compound	symmetry	method	result
Rh6Zn5Ge	Cmmm	r2SCAN meta-GGA	mean Bader atomic volume of rhodium 16.0 Å3; mean Bader atomic volume of zinc 10.4 Å3; mean Bader atomic volume of germanium 11.8 Å3
LaIn2GaBr6	R3	r2SCAN meta-GGA	band gap E_g neglecting spin-orbit coupling (r2SCAN) 3.01 eV
BaMg2Ag2	No. 139	r2SCAN meta-GGA	zz component of the Ba electric-field-gradient tensor in its principal axis system 0.93 ×10²¹ V/m²; Ba-site field-gradient asymmetry parameter 0.00; unsigned quadrupole coupling constant (QCC) of Ba 5.30 MHz; maximum barium nuclear quadrupole resonance (NQR) frequency 2.65 MHz; zz component of the Mg electric-field-gradient tensor in its principal axis system -0.10 ×10²¹ V/m²; Mg-site field-gradient asymmetry parameter 0.00
La8NSe4S3	No. 166	r2SCAN+rVV10	selenium 4p occupation number per atom 4.5; centre of gravity of the occupied Se 4p states with respect to the Fermi energy -4.11 eV; sulfur 3p occupation number per atom 4.4; centre of gravity of the occupied S 3p states with respect to the Fermi energy -4.69 eV